Formula  Method  Result
gas-phase addition W((CH3)3CN)2(N(CH3)2)2 + SiH2Cl2 → W(SiH2ClNC(CH3)3)((CH3)3CN)(N(CH3)2)2Cl  ωB97X-D3(BJ)  Hirshfeld charge of the tungsten atom in the product 0.67 e; Hirshfeld charge of the silicon atom in the product 0.34 e
gas-phase insertion WH2Cp2 + GeH2 → WH(GeH3)Cp2  ωB97X-D3(BJ)  Hirshfeld charge of the tungsten atom in the product 0.16 e; Hirshfeld charge of the germanium atom in the product 0.08 e